Simulation summary

| Compound | Symmetry | Method | Remark | Mixing energy relative to Sr and Ca in the Fm-3m structure [meV atom⁻¹] |
|---|---|---|---|---|
| Sr3Ca5 | #139 | BLYP | doubtful: it includes the strain energy of another functional's geometry | 18.19 |